First-principles data

formula	system	theory	remark	quadrupole coupling C_Q of ¹¹⁵In [MHz]	field-gradient asymmetry η
amorphous oxide with a metal composition of In:Ga:Zn = 5:1:6	In atom (bonded to 6 O; 3.52 Å from the defect) at interstitial H (charge -1; as H on metal; nearest metals In at 1.9 Å, Zn at 1.9 Å, Zn at 3.0 Å, In at 3.1 Å and In at 3.3 Å)	r²SCAN	such values missed their lab check, which had only other elements; a learned potential made the glass; usually not the lowest form at this charge; the sign means little, as η is near 1	145	0.90